DFT results

Crystal  Symmetry  Case  Method  Remark  Result
ScHfN2(11-20)  R-3m, #166  d_slab = 6.3 Å  r²SCAN+SOC  doubtful  D(E) averaged from about 0.2 eV below to about 0.2 eV above EF 0.626 states/eV per atom
V2Ru(10-10)  P-3m1, #164  d_slab = 10.7 Å  PBEsol  -  D(E) averaged from about 0.2 eV below to about 0.2 eV above EF 1.017 states/eV per atom
Cr2ZrS4  C2/m  (001) surface, 5.4 Å film  HSE06  -  D(E) averaged from about 0.2 eV below to about 0.2 eV above EF 0.229 states/eV per atom; spin polarization near the Fermi level -57.16 %; highest spin magnetic moment among all atomic sites 3.111 Bohr magnetons
Ir2NiO6(101)  P42/mnm, #136  d_slab = 8.0 Å  optB88-vdW  -  D(E) averaged from about 0.2 eV below to about 0.2 eV above EF 0.552 states/eV per atom; spin polarization near the Fermi level -13.31 %; highest spin magnetic moment among all atomic sites 0.489 Bohr magnetons
Ca8Mg2Rh  -  (001) surface slab, ~13 Å thick, indexed on the ordered crystal's axes, outermost Ca replaced by Li  r²SCAN  -  D(E) averaged from about 0.2 eV below to about 0.2 eV above EF 0.802 states/eV per atom
LaRuZn(10-10)  P-62m, #189  d_slab = 12.0 Å  r²SCAN+rVV10+SOC  -  D(E) averaged from about 0.2 eV below to about 0.2 eV above EF 0.524 states/eV per atom
La3Ni4Ga2(010)  C2/m, #12  d_slab = 6.3 Å  vdW-DF2  -  D(E) averaged from about 0.2 eV below to about 0.2 eV above EF 0.874 states/eV per atom
Nb2Cu(100)  I4/mcm, #140  d_slab = 12.5 Å  PBEsol  -  D(E) averaged from about 0.2 eV below to about 0.2 eV above EF 1.051 states/eV per atom
Cu2HfP2  P-3m1, #164  -  HSE06  -  D(E) averaged from about 0.2 eV below to about 0.2 eV above EF 0.079 states/eV per atom
YMnC2  P63/mmc, #194  -  HISS  -  D(E) averaged from about 0.2 eV below to about 0.2 eV above EF 0.211 states/eV per atom; spin polarization near the Fermi level -25.48 %; highest spin magnetic moment among all atomic sites 3.438 Bohr magnetons
Sc4InGaN2  P-6m2  (11-20) surface, 4.8 Å film  HISS  -  D(E) averaged from about 0.2 eV below to about 0.2 eV above EF 0.384 states/eV per atom
Rh3Ni(100)  I4/mmm, #139  d_slab = 3.7 Å  HSE06  -  D(E) averaged from about 0.2 eV below to about 0.2 eV above EF 0.474 states/eV per atom; spin polarization near the Fermi level -52.78 %; highest spin magnetic moment among all atomic sites 1.440 Bohr magnetons
Mg3Y3PtSi2(10-10)  P-62m, #189  d_slab = 18.6 Å  HISS+SOC  -  D(E) averaged from about 0.2 eV below to about 0.2 eV above EF 0.222 states/eV per atom
Au4In(100)  I4/m, #87  d_slab = 9.9 Å  PBEsol  -  D(E) averaged from about 0.2 eV below to about 0.2 eV above EF 0.286 states/eV per atom
SrPdSb(11-20)  P-6m2, #187  d_slab = 4.5 Å  TASK  -  D(E) averaged from about 0.2 eV below to about 0.2 eV above EF 0.993 states/eV per atom
ZrTiCoPd(110)  P4mm, #99  d_slab = 6.3 Å  PBEsol  -  D(E) averaged from about 0.2 eV below to about 0.2 eV above EF 0.936 states/eV per atom
SrY4Se5  C2/m  -  rVV10  -  D(E) averaged from about 0.2 eV below to about 0.2 eV above EF 0.426 states/eV per atom
ordered Mg0.2Zn0.8Zr(101)  P4/mmm, #123  d_slab = 13.0 Å  BEEF-vdW  -  D(E) averaged from about 0.2 eV below to about 0.2 eV above EF 0.852 states/eV per atom
Ir2ZnGa  P4/mmm, #123  -  LDA  -  D(E) averaged from about 0.2 eV below to about 0.2 eV above EF 0.220 states/eV per atom; mean carrier speed at the Fermi energy 9.826 10⁵ m/s
MnNi2Cu  I4/mmm  (100) surface, 5.4 Å film  PBEsol  -  D(E) averaged from about 0.2 eV below to about 0.2 eV above EF 0.799 states/eV per atom; spin polarization near the Fermi level -5.16 %; highest spin magnetic moment among all atomic sites 3.736 Bohr magnetons
TiW2(100)  I4/mmm, #139  d_slab = 11.0 Å  rev-vdW-DF2  -  D(E) averaged from about 0.2 eV below to about 0.2 eV above EF 1.021 states/eV per atom
ScAgZn2  F-43m, #216  -  r²SCAN+SOC  -  D(E) averaged from about 0.2 eV below to about 0.2 eV above EF 0.387 states/eV per atom; mean carrier speed at the Fermi energy 6.135 10⁵ m/s
Sc3AuAl2(110)  P4/mmm, #123  d_slab = 7.2 Å  HSE06  -  D(E) averaged from about 0.2 eV below to about 0.2 eV above EF 0.591 states/eV per atom
Y4ZnC2Bi(11-20)  P-6m2, #187  d_slab = 7.2 Å  r²SCAN  -  D(E) averaged from about 0.2 eV below to about 0.2 eV above EF 0.319 states/eV per atom